Computed values

- 3C-SiC, substitutional Mg impurity at the Si site (Mg_Si), 3C polytype, charge 0, spin 1, about C3v symmetry, nucleus: Mg with 4 C at 2.04 to 2.14 Å, part of the defect, 2.13 Å from the atom with the most spin: PBEsol on HSE06 geometries quadrupole coupling eQVzz/h of ²⁵Mg -14.0 MHz, net spin on the atom (in its Voronoi cell) 0.091 electrons
- substitutional Mo on the Ti site 1.0 Å below the Si-terminated C49-TiSi2(021) surface, setting with a < c < b: BEEF-vdW on rescaled rev-vdW-DF2 geometries (remark: the same calculation in rev-vdW-DF2 missed its lab check on pure metals; the real surface would probably be partly covered by its own adatoms) substitution energy (Mo taken from solid Mo, Ti returned to solid Ti) 0.60 eV, segregation energy (from the like site 4.5 Å deep, negative if this site is favored) -0.34 eV
- MgZnO2 (Pmc21), Bi on Zn's site, an ordered alloy: HSE06 hybrid DFT distance from the Bi atom to its nearest neighbour, O (charge +3) 2.01 Å, displacement of the Bi atom from the lattice site (charge +3) 0.26 Å, distance from the Bi atom to its nearest neighbour, O (charge +2) 2.10 Å, displacement of the Bi atom from the lattice site (charge +2) 0.09 Å, distance from the Bi atom to its nearest neighbour, O (charge +1) 2.19 Å, displacement of the Bi atom from the lattice site (charge +1) 0.05 Å
- gaseous BCl2(NC4H8), name: dichloro(pyrrolidino)borane: PBE0-D3(BJ)//ωB97X-D3(BJ) (remark: not checked against measurements) adiabatic ionization energy 8.66 eV
- amorphous In-Ga-Zn oxide (In:Ga:Zn = 5:1:6), O atom (neighbours Ga at 1.87 Å (which has 4 O), In at 2.13 Å (6 O), In at 2.35 Å (6 O), In at 2.43 Å (5 O)), defect-free, quenched sample 7, 1 eV broadening, energy scale calibrated to ZnO's measured peak: LAK with a full core hole on r2SCAN geometries (remark: not checked against measurements; a learned potential made the glass) peak cross-section of the O K-edge absorption (1st of 3 peaks) 0.83 Mb, peak cross-section of the O K-edge absorption (2nd of 3 peaks) 0.67 Mb, peak cross-section of the O K-edge absorption (3rd of 3 peaks) 0.87 Mb
- reaction of H3PO4 with Si(OH)2-O in the Si(OH)2O(SiH2O)3 ring (cluster model of SiO2) in aqueous solution, breaking the Si-O bond, with 3 extra explicit water molecules and 1 M etchant, via an associative route other than the lowest route identified: ωB97M-V/C-PCM//B3LYP-D4 (remark: this method missed its lab check) Gibbs energy barrier at 25 °C (largest rise from the reactants or any minimum reached first) 79.7 kJ/mol
- O vacancy with 2 added H atoms near the amorphous ZrO2/amorphous SiO2 interface, at a depth of 0.3 Å in amorphous ZrO2 from interface 1: HSE06 hybrid DFT (remark: one site in one model; this method missed its lab check) isotropic Zr-91 hyperfine coupling of the atom with the most spin (charge state -1) -4.8 MHz
- the transition state in the aqueous cleavage of the Ge-Ge bond of GeH2-Ge on an edge of a ten-atom cage cut from germanium and capped with H, as on a (100) face (a cluster model of germanium) by HF, 3 further explicit waters, etchant at 1 mol/L, direct path with no adduct; at this point: Ge-F forms, Ge-Ge breaks and 4 H transfers: B3LYP-D4/C-PCM Ge-Ge distance (bond to the leaving group) 3.503 Å, magnitude of the imaginary frequency 1335 cm-1, Ge-F distance (forming bond) 1.869 Å, angle between the forming bond and the bond to the leaving group 173 degrees
- α-cristobalite SiO2(101) with 4.9 single silanols per nm², Mn atom (in CHMnO2; bonded to O, and to 3 O of the surface) of the adsorbed product of the step O-Mn(EtCp)* + HCOOH → O-Mn(O2CH)* + EtCpH (earlier: Mn(EtCp)2 binds at O-H and loses EtCp as EtCpH), coverage 0.61 per nm²: PBEsol ΔSCF on r2SCAN+rVV10 geometries (remark: not checked against measurements; the product may have lower forms; less sure, as electrons probably drifted into a level that the hole pulls down; about the mean of a spin-split line; less sure for a transition metal in a compound) core-level Mn 2p3/2 binding-energy shift (relative to Mn bonded to 8 C in gaseous Mn(MeCp)(CO)3) 0.86 eV
- OH- and H-passivated Si(100)-2×1 (one of each per dimer, OH lining one side of the row and H the other), B atom (bonded to 3 C, and to O of the surface) of intact adsorbed BMe3, adsorption density 0.85 nm⁻²: r2SCAN+rVV10 (remark: the surface is metastable, as it has a lower form) shortest bond length B-C 1.60 Å, longest bond length B-C 1.61 Å, bond length B-O (to the surface) 1.76 Å, height above the adsorbate-free surface's top heavy atom 1.4 Å
- TaB2 (P6/mmm), vacancy-mediated Si diffusion, Ta-site substitutional–vacancy pair, vacancy also on the Ta site: PBEsol on r2SCAN geometries (remark: not checked against measurements; the host rearranges differently round the pair and the lone vacancy) solute-vacancy binding energy (positive if they attract) 0.56 eV
- amorphous oxide of In and Ga in the atomic ratio 1:5, Ga atom (bonded to 4 O; 2.36 Å from the defect) at interstitial H (charge -1; as a hydroxyl; nearest metals Ga at 2.4 Å, Ga at 2.6 Å, Ga at 2.7 Å, Ga at 2.7 Å and Ga at 2.8 Å): LAK on r2SCAN geometries (remark: such values missed their lab check; a learned potential made the glass; metals trap two of the electrons, and in HSE06 such forms are almost never as stable as charge +1) quadrupole coupling C_Q of ⁷¹Ga -14.6 MHz
- Ruddlesden-Popper phase Ca5Ti4O13, Cmc2_1 (No. 36), relaxed to zero stress, a ≤ b along the ideal RP parent axes: DFT-LDA (remark: the same calculation in r2SCAN+rVV10 missed its lab check; the cell is polar, so this may be a frozen ferroelectric's response) soft-mode frequency along a 82 cm-1, soft-mode frequency along b 82 cm-1, soft-mode frequency along c 214 cm-1, soft-mode share of the ionic permittivity along a 0.10, soft-mode share of the ionic permittivity along b 0.10, soft-mode share of the ionic permittivity along c 0.13
- adsorbed HCOO on chd-precovered (1.3 nm⁻²) Ru(0001), 1.59 nm² cell, chd: 1,3-cyclohexadiene: RPBE//rev-vdW-DF2 (remark: the same calculation in rev-vdW-DF2 missed its lab check on clean surfaces; the search may have missed a lower arrangement of the layer) formation energy (against H2O(g), CH4(g) and H2(g)) 1.63 eV
- cubic Sc2O3 (Ia-3), interstitial Ni: DD-RSH-CAM (remark: a lower state may be missing; this method missed its lab check on levels) zero phonon line (hole capture at charge +1) 5.05 eV, relaxation energy (hole capture at charge +1) 1.38 eV, mean phonon energy (hole capture at charge +1) 69 meV, lower bound on the Huang Rhys factor (hole capture at charge +1) 20.1, classical barrier to nonradiative capture (hole capture at charge +1) 2.45 eV, emission peak if radiative (hole capture at charge +1) 3.67 eV
- β-Si3N4(0001) surface with 6.0 NH2/nm² and 6.0 NH/nm², reaction N-H* + SiH2(NMe2)2 → N-SiH2(NMe2)* + HNMe2 (first ligand exchange), 1.50 nm² surface cell: rev-vdW-DF2//r2SCAN+rVV10 (remark: r2SCAN+rVV10 missed its lab check on barriers; a higher saddle may lie on the way) activation barrier (from the adsorbed state) 1.08 eV, transition-state energy (relative to the separated reactants) 0.61 eV, reverse barrier (from the adsorbed products) 1.14 eV, overall barrier (largest rise from any state to a later one, desorption included) 1.08 eV